First-principles data

At the r2SCAN level, Ca2LaZn [I4/mmm, #139] shows a mean interband ε2 from 800 to 2500 nm of 37.

According to r2SCAN, Ti4NbRu3 [Pmmm] has a mean interband ε2 from 800 to 2500 nm of 34.

At the r2SCAN level, TaNb5Sb2 [P-4m2, #115] shows a mean interband ε2 from 800 to 2500 nm of 48.

According to r2SCAN, TiNiPt2 [I4/mmm] has a mean interband ε2 from 800 to 2500 nm of 33.

According to r²SCAN+U, NdNiO2 [P4/mmm, #123] has a mean interband ε2 from 800 to 2500 nm of 4.5.

At the r2SCAN level, TiNb4B6 [Cmmm, #65] shows a mean interband ε2 from 800 to 2500 nm of 39.

At the r2SCAN level, Y6SnP2S3 [C2/m] shows a mean interband ε2 from 800 to 2500 nm of 8.8.

According to r2SCAN, Nb4ZnGe [P4/mcc, #124] has a mean interband ε2 from 800 to 2500 nm of 41.

At the r2SCAN level, DyCdGa [P-62m, #189] shows a mean interband ε2 from 800 to 2500 nm of 33.

At the r2SCAN level, La2Ni2Al [Immm, #71] shows a mean interband ε2 from 800 to 2500 nm of 42.

At the r2SCAN level, BaIrAl4 [Pmma, #51] shows a mean interband ε2 from 800 to 2500 nm of 21.

According to r2SCAN, V2NiPd [P4/mmm] has a mean interband ε2 from 800 to 2500 nm of 43.

At the r2SCAN level, Nb5AlSb2 [I4/mcm, #140] shows a mean interband ε2 from 800 to 2500 nm of 44.

At the r2SCAN level, Sc4Ni2PtAu [R-3m] shows a mean interband ε2 from 800 to 2500 nm of 22.

According to r2SCAN, Hf2Ta2AlC3 [P63/mmc, #194] has a mean interband ε2 from 800 to 2500 nm of 18.

At the r2SCAN level, Ca2CoRu3Si4 [P-4m2] shows a mean interband ε2 from 800 to 2500 nm of 29.